First-principles data

r2SCAN+rVV10 gives WCl5 adsorbed on a full inhibitor layer of acetic acid (bound by AcOH → C2H3O2* + ½ H2; 5.6 per nm²) on clean (100)-oriented TiN surface (1.78 nm² periodic slab model) (remark: the adsorbed precursor is ionized, so this holds only at about one per cell) a shortest distance from the molecule's Cl to an inhibitor's H of 2.67 Å, a height of the precursor's W above the undisturbed layer's top heavy atom of 2.4 Å and a net Bader charge of the adsorbed molecule of -0.68 e.
r2SCAN+rVV10 gives MoCl5 adsorbed on a full inhibitor layer of bis(dimethylamino)dimethylsilane (bound by SiMe2(NMe2)2 + H* → SiC4H12N* + C2H7N; 0.7 per nm²) on methylated a-SiO₂ representing SiOCH, with surface densities of 2.8 nm⁻² for Si-CH₃ and 1.4 nm⁻² for OH (1.45 nm² periodic slab model) (remark: one patch of a glass that a learned potential made; the adsorbed precursor is ionized, so this holds only at about one per cell; the slab may have a lower form) a shortest distance from the molecule's Cl to an inhibitor's H of 2.60 Å, a height of the precursor's Mo above the undisturbed layer's top heavy atom of -0.7 Å and a net Bader charge of the adsorbed molecule of -0.43 e.
r2SCAN+rVV10 predicts that dichlorobis(cyclopentadienyl)hafnium adsorbed on a full inhibitor layer of butanethiol (bound by BuSH → C4H9S* + ½ H2; 5.7 per nm²), less one molecule per cell, on clean (0001) facet of Ru (1.57 nm² periodic slab model) has a shortest distance from the molecule's Cl to an inhibitor's H of 2.94 Å, a height of the precursor's Hf above the undisturbed layer's top heavy atom of 2.2 Å and a net Bader charge of the adsorbed molecule of -0.01 e.
r2SCAN+rVV10 predicts that MoCl5 adsorbed on a full inhibitor layer of butyl(dimethylamino)dimethylsilane (bound by SiMe2(nBu)(NMe2) → SiC8H20N* + ½ H2; 2.0 per nm²) on clean (110) facet of Mo (1.54 nm² periodic slab model) (remark: the adsorbed precursor is ionized, so this holds only at about one per cell) has a shortest distance from the molecule's Cl to an inhibitor's H of 2.48 Å, a height of the precursor's Mo above the undisturbed layer's top heavy atom of -0.4 Å and a net Bader charge of the adsorbed molecule of -0.90 e.
r2SCAN+rVV10 gives HfCl4 adsorbed on a full inhibitor layer of pyrrole (bound by pyrrole → C4H4N* + ½ H2; 4.7 per nm²) on bare W(110) (1.48 nm² cell) a shortest distance from the molecule's Cl to an inhibitor's H of 2.72 Å, a height of the precursor's Hf above the undisturbed layer's top heavy atom of 1.2 Å and a net Bader charge of the adsorbed molecule of -0.02 e.
r2SCAN+rVV10 predicts that MoCl5 adsorbed on a full inhibitor layer of butylphosphonic acid (bound by BuPO3H2 + OH* → PC4H10O3* + H2O; 3.4 per nm²), less one molecule per cell, on a-TiO₂ with a surface OH coverage of 4.1 per nm² (1.46 nm² periodic slab model) (remark: one patch of a glass that a learned potential made; the reference layer relaxed to a lower form) has a shortest distance from the molecule's Cl to an inhibitor's H of 2.17 Å, a shortest distance from the molecule's Mo to an inhibitor's O of 2.03 Å, a height of the precursor's Mo above the undisturbed layer's top heavy atom of 1.5 Å and a net Bader charge of the adsorbed molecule of -0.16 e.
r2SCAN+rVV10 predicts that MoCl5 adsorbed on a full inhibitor layer of (dimethylamino)trimethylsilane (bound by SiMe3(NMe2) + H* → SiC3H9* + C2H7N; 3.9 per nm²), less one molecule per cell, on a-Ta₂O₅ with a surface OH coverage of 4.7 per nm² (1.27 nm² periodic slab model) (remark: one patch of a glass that a learned potential made; the slab has a lower form) has a shortest distance from the molecule's Cl to an inhibitor's H of 2.69 Å, a height of the precursor's Mo above the undisturbed layer's top heavy atom of 1.3 Å and a net Bader charge of the adsorbed molecule of -0.02 e.
r2SCAN+rVV10 gives MoCl5 adsorbed on a full inhibitor layer of pinacolborane (bound by HBpin + H* → BC6H12O2* + H2; 1.7 per nm²) on a-Si₃N₄ slab terminated by NH₂ (4.3 nm⁻²) and NH (4.3 nm⁻²) (1.16 nm² periodic slab model) (remark: one patch of a glass that a learned potential made; the slab has a lower form) a shortest distance from the molecule's Cl to an inhibitor's H of 2.52 Å, a height of the precursor's Mo above the undisturbed layer's top heavy atom of -0.5 Å and a net Bader charge of the adsorbed molecule of -0.38 e.
r2SCAN+rVV10 predicts that MoCl5 adsorbed on a full inhibitor layer of 1-octanethiol (bound by OctSH + OH* → C8H17S* + H2O; 4.5 per nm²) on amorphous Al2O3 with 7.2 OH per nm² (1.11 nm² cell) (remark: one patch of a glass that a learned potential made; the slab has a lower form) has a shortest distance from the molecule's Cl to an inhibitor's H of 2.74 Å, a height of the precursor's Mo above the undisturbed layer's top heavy atom of -0.2 Å and a net Bader charge of the adsorbed molecule of -0.17 e.
r2SCAN+rVV10 predicts that MoCl5 adsorbed on a full inhibitor layer of bis(dimethylamino)dimethylsilane (bound by SiMe2(NMe2)2 + H* → SiC4H12N* + C2H7N; 2.3 per nm²) on hydroxylated m-ZrO₂(1̄11) with 4.5 bridging OH/nm² (1.33 nm² periodic slab model) (remark: the reference layer relaxed to a lower form) has a shortest distance from the molecule's Cl to an inhibitor's H of 2.81 Å, a height of the precursor's Mo above the undisturbed layer's top heavy atom of 2.8 Å and a net Bader charge of the adsorbed molecule of -0.09 e.
r2SCAN+rVV10 gives MoCl5 adsorbed on a full inhibitor layer of 3-hexyne (bound by hexyne → C6H9* + ½ H2; 3.0 per nm²) on clean (111) facet of Pt (1.67 nm² periodic slab model) (remark: the adsorbed precursor is ionized, so this holds only at about one per cell) a shortest distance from the molecule's Cl to an inhibitor's H of 2.65 Å, a height of the precursor's Mo above the undisturbed layer's top heavy atom of 2.0 Å and a net Bader charge of the adsorbed molecule of -0.76 e.
r2SCAN+rVV10 predicts that dichlorobis(cyclopentadienyl)hafnium adsorbed on a full inhibitor layer of bis(dimethylamino)dimethylsilane (bound by SiMe2(NMe2)2 + H* → SiC4H12N* + C2H7N; 1.7 per nm²) on amorphous HfO2 with 6.7 OH per nm² (1.19 nm² cell) (remark: one patch of a glass that a learned potential made) has a shortest distance from the molecule's Cl to an inhibitor's H of 2.82 Å, a height of the precursor's Hf above the undisturbed layer's top heavy atom of 1.2 Å and a net Bader charge of the adsorbed molecule of 0.00 e.